Simulation summary

With GGA-PBEsol, we obtain for IrRhCo2 (space group I-4m2) a density of states within about 0.2 eV of the Fermi energy of 1.339 states/eV per atom, an average Fermi velocity of 3.416 10⁵ m/s, a spin polarization near E$_{F}$ of -9.45 %, a Hill shear modulus of 163.4 GPa, a modulus of elasticity (Hill average) of 409.6 GPa and an elastic stiffness constant C$_{11}$ of 412.0 GPa. With r²SCAN, we obtain for the neutral Ru$_{\mathrm{Ti}}$ defect (next to 1 Al, 8 Ru and 5 Ti) in Ti$_{5}$Ru$_{8}$Al$_{3}$ (space group P2/m) (supercell of 32 atoms) an average outward displacement of the defect's nearest neighbors of -0.001 Å and a maximum host-atom displacement Δr$_{max}$ of 0.040 Å. With r2SCAN+D4, we obtain for a B$_{4}$CO$_{4}$(110) slab (space group I$\bar{4}$) (slab thickness = 4.0 Å) a CBM depth below vacuum of 3.6 eV. With SevenNet-l3i5 (machine-learned potential), we obtain for Mg$_{2}$AgGaSe$_{4}$ (space group I$\bar{4}$2m) a heat of formation of -0.8 eV per atom. Calculations on a LaYAgCu(110) slab (space group P4mm) (slab thickness = 10.0 Å) with HISS (remark: doubtful: it includes the strain energy of another functional's geometry) yield a surface energy per unit area of 0.9 J m-2. With r²SCAN, we obtain for Rb$_{2}$AgNiF$_{6}$ (space group Fm$\bar{3}$m) a volume of 15 Å^3/atom. With r2SCAN+D3(BJ)-ATM, we obtain for the Ca$_{\mathrm{Na}}$ defect in NaAg$_{2}$BiBr$_{6}$ (space group R3) (1 out of 4) a net spin magnetisation per cell of 1 μB and a max. atomic spin moment m$_{s}$ of 0.150 μB. With r²SCAN, we obtain for a Ca$_{2}$AgCu$_{2}$(100) slab (space group C2/c) (slab thickness = 14.2 Å) a density of states within about 0.2 eV of the Fermi energy of 0.457 states/eV per atom. With PET-OMAD-S+D3(BJ) (machine-learned potential), we obtain for Ga4TeSe2S (space group Pm) a heat of formation of -0.5 eV per atom. Calculations on the Sc$_{\mathrm{Gd}}$ defect (site 1 of 3) in monoclinic Gd$_{2}$O$_{3}$ (dopant: Sc, 16.7%) with TASK yield a net spin magnetisation per cell of 35 μB and a max. atomic spin moment m$_{s}$ of 6.744 μB. Calculations on the neutral Si$_{\mathrm{i}}$ defect in PtAl$_{4}$Si (space group R$\bar{3}$m) (supercell of 24 atoms) with v2-sregTM (remark: doubtful) yield a density of states within about 0.4 eV of the Fermi energy of 0.263 states/eV per atom. Calculations on Cr$_{8}$B$_{3}$C (space group P422) with SevenNet-l3i5 (machine-learned potential) yield a volume of 9 Å^3/atom. Calculations on ScNiAl (space group P$\bar{6}$2m) with r²SCAN yield a volume of 16 Å^3/atom. With GGA-PBEsol, we obtain for MgZn$_{5}$Sc$_{3}$As$_{6}$ (space group R3) a volume of 19 Å^3/atom. With HSE06, we obtain for a CoNi$_{4}$Cu$_{5}$(110) slab (space group C2/m) (slab thickness = 10.1 Å) (remark: doubtful: it includes the strain energy of another functional's geometry) a surface energy per unit area of 1.3 J m-2. Calculations on Se substituting for P (next to 1 Al and 3 Ga) in Ga6AlP2As5 (space group Cm) (1 in 6) with r²SCAN yield a cell length a of 17.32 Å, a unit-cell edge length b of 3.993 Å, a lattice parameter c of 9.749 Å, a mean distance between the dopant and its 4 nearest neighbours of 2.555 Å and a ΔV/V (per-atom volumes) of 1.452 %. With PBEsol+DMFT, we obtain for ScCrAs$_{2}$ (space group R$\bar{3}$m) a long-time d-shell moment in the paramagnet (maximum over sites) of 2.969 μB and an instantaneous d-shell moment (maximum over sites) of 3.255 μB. With GGA-PBEsol, we obtain for the neutral Sn$_{\mathrm{Se}}$ defect in TiSn$_{3}$S$_{6}$Se$_{2}$ (space group C2) (24-atom supercell, referenced to the pure elements) a defect formation enthalpy ΔH$_{f}$ of 0.2 eV. With GGA-PBEsol, we obtain for the Pb$_{\mathrm{In}}$ defect in MgInAlTe$_{4}$ (space group I$\bar{4}$) (1 out of 5) an energy of substitution of 0.9 eV. Calculations on a sheet of TaV$_{3}$Te$_{8}$ (space group R$\bar{3}$m) (number of layers: 1) with r2SCAN+D3(BJ) yield an average nearest-neighbor distance of 2.734 Å, a thickness between the outermost atoms of 3.465 Å and a cell length a of 7.394 Å. Calculations on the neutral V$_{\mathrm{Pd}}$ defect (site 2 of 4) in Pd$_{7}$Cu$_{4}$In (space group P$\bar{1}$) (supercell of 24 atoms) with r²SCAN yield an average outward displacement of the defect's nearest neighbors of -0.040 Å and a maximum host-atom displacement Δr$_{max}$ of 0.195 Å. With r2SCAN+D3(BJ), we obtain for N substituting for Se (site 4 of 4) in Zr3S2Se4 (space group P3m1) (1 in 16) an energy of substitution of 1.5 eV. With GGA-PBEsol, we obtain for ordered In$_{0.6}$Ga$_{0.4}$Sb (space group I$\bar{4}$m2) a heat of formation of -0.1 eV per atom. With GGA-PBEsol, we obtain for ZrV$_{2}$B$_{2}$ (space group I4/mmm) a heat of formation of -0.7 eV per atom.